bond scission of adsorbed BH₂Cl that gives BH₂* and Cl* on ruthenium (0001); r2SCAN+rVV10//rev-vdW-DF2 (remark: not checked against measurements); reaction energy relative to isolated adsorbed species, without coadsorbate interactions -0.53 eV
otherwise H-covered 4H-SiC(000-1) with bilayer steps, reaction NH2* → NH* + H* (decomposition of an adsorbed fragment; the group's H moves to a surface Si atom that is two bonds from its site) at two neighbouring atoms of a step's edge (Si-NH2 and bare Si), 2.62 nm² cell; rev-vdW-DF2//r2SCAN+rVV10 (remark: not checked against measurements); reaction energy 0.99 eV
Si(100)-2×1 fully covered by H–Si–Si–OH dimers with the same orientation along the row, reaction O-H* + Ru(EtCp)2 → O-Ru(EtCp)* + EtCpH (Ru(EtCp)2 = bis(ethylcyclopentadienyl)ruthenium) at a full inhibitor layer of (dimethylamino)trimethylsilane (bound by SiMe3(NMe2) + H* → SiC3H9* + C2H7N; 3.4 per nm²), less one molecule per cell,, 1.18 nm² periodic slab model; HSE06-D3(BJ)//r2SCAN+rVV10 (remark: not checked against measurements; the separated products may be too high); reaction energy between isolated reactants and isolated products 2.11 eV
Al(CH₂CHCH₂)(C₂H₅)(ads) → Al(C₂H₅)(ads) + CH₂CHCH₂(ads) on mixed-terminated (Al/Co) CoAl(110); RPBE//rev-vdW-DF2 (remark: this method puts whole depositions too far uphill); reaction energy relative to isolated adsorbed species, without coadsorbate interactions -0.33 eV
dissociation of adsorbed CH₂CH into adsorbed C₂H₂ and H on the Co/Si-terminated CoSi(100) surface; rev-vdW-DF2 (remark: not checked against measurements); reaction energy relative to isolated adsorbed species, without coadsorbate interactions 0.82 eV
hydrogenated amorphous silicon carbonitride (a-SiCN:H, 39 at.% H, Si₃₆N₂₂C₂₈H₅₄ cell), reaction Si-C + H2O → Si-OH + H-C of one molecule with one Si-C bond, attack at Si bearing 1 H, 1 N and 2 C, on one 1.89 Å bond picked for its low-lying product, the leaving C linked to 1 H and 3 Si at 90°, 110° and 146° to the bond; r2SCAN+rVV10 (remark: this method missed its lab check on reaction energies; the glass is a bond-switching model); ΔE_rxn (vs. free molecule + empty glass, negative = favourable) -2.16 eV
bare TiN(100), reaction MoF6 → MoF6* (between the inhibitors) at a full inhibitor layer of butanal (bound by butanal → C4H7O* + ½ H2; 5.6 per nm²), 1.78 nm² cell; rev-vdW-DF2//r2SCAN+rVV10 (remark: not checked against measurements); E(adsorbed products) − E(separated reactants) -2.33 eV
reaction Ru(tmm)(CO)2* → Ru(CO)2* + tmm* on Al-terminated RuAl(100), tmm: trimethylenemethane; RPBE//rev-vdW-DF2 (remark: this method puts whole depositions too far uphill; a bond is so stretched that an adsorbate may be little more than its pieces); reaction energy relative to isolated adsorbed species, without coadsorbate interactions -0.54 eV
the reaction H2* → 2 H* on Ir(111) precovered with 9.7 O per nm², 1.03 nm² cell; rev-vdW-DF2 (remark: not checked against measurements; the layer rearranges into a higher form than its reference, and a lower one may exist; the search may have missed a lower arrangement of the layer); reaction energy relative to isolated adsorbed species, without coadsorbate interactions -0.02 eV
surface reaction C₂H₂(ads) → 2 CH(ads) on the Si-terminated (210) face of TiSi (lattice parameters b < c < a); RPBE//rev-vdW-DF2 (remark: not checked against measurements); reaction energy relative to isolated adsorbed species, without coadsorbate interactions 0.45 eV
amorphous TiO₂ surface bearing 4.1 OH groups per nm², reaction [C6H6N]* + MoCl5 → Cl* + [C6H6N]MoCl4 at a full inhibitor layer of aniline (bound by aniline + OH* → C6H6N* + H2O; 2.7 per nm²), 1.46 nm² periodic slab model; HSE06-D3(BJ)//r2SCAN+rVV10 (remark: not checked against measurements; one patch of a glass that a learned potential made); reaction energy between isolated reactants and isolated products -0.63 eV
a-Si₃N₄ with an areal density of 4.3 per nm² for NH₂ and 4.3 per nm² for NH, reaction N-H* + MoO2Br2 → N-MoO2Br* + HBr, 1.16 nm² periodic slab model; rev-vdW-DF2//r2SCAN+rVV10 (remark: not checked against measurements; its edge-sharing tetrahedra may be unusually reactive; one patch of a glass that a learned potential made; the slab has a lower form); reaction energy between isolated reactants and isolated products -0.02 eV; overall energy change from isolated reactants to isolated products (with annealing of the surface) -0.14 eV